DFT results

According to HSE06, the Li(Ga)–Fe(Ga) complex in β-Ga2O3 (space group No. 12) (defect charge 0, S = 5/2, Ga positions (4 × O, d_avg = 1.84 Å) and (6 × O, d_avg = 2.00 Å), ~C1 point symmetry) has a net spin on all the Fe atoms of 3.56 electrons, a net spin on all the Ga atoms of 0.02 electrons, a net spin on all the Li atoms of 0.00 electrons and a net spin on all the O atoms of 1.42 electrons.